rev-vdW-DF2//r2SCAN+rVV10 run on EtNH2 adsorbed on bare Ge(100), with buckled dimers (p(2×2)), 0.78 intact molecules per nm² (remark: the same calculation in r2SCAN+rVV10 missed its lab check) finished: adsorption energy, defined as E(adsorbate/surface) − E(surface) − E(free adsorbate) = -1.30 eV
r2SCAN+rVV10 run on hydroxylated monoclinic ZrO2(-111) facet bearing 4.5 bridging OH groups per square nanometer, reaction O-H* + MoOF4 → O-MoF4(OH)*, supercell area of 1.33 nm² (remark: other bonds change too) finished: q_Bader of the reacting H atom at the transition state = 0.62 e, q_Bader of the reacting Mo atom at the transition state = 2.95 e
DD-PBE0 run on oxygen vacancy in amorphous gallium–zinc oxide (Ga:Zn atomic ratio 1:1), 162-atom cell, configuration 2 (remark: a learned potential made the glass; not checked against measurements) finished: depth of the thermodynamic transition level ε(+2/0) below the CBM, using the most stable site for each charge = 0.32 eV
r²SCAN run on amorphous InGaZnO4 (cooled at 3 K/ps), Zn atom (bonded to 4 O; 2.66 Å from the defect) at interstitial H (charge -1; as H on metal; nearest metals Ga at 1.6 Å, Zn at 1.8 Å, Zn at 2.5 Å, Ga at 2.6 Å and Zn at 2.7 Å) (remark: not checked against measurements; a learned potential made the glass; usually not the lowest form at this charge; without the cell's charged background, about 0.2 eV higher per unit of positive charge; with the core hole its sign may differ) finished: initial-state Zn 1s core-level binding energy shift relative to the Zn average in the defect-free film = 0.28 eV, change in the atom's initial-state Zn 1s binding energy on introducing the defect = 0.09 eV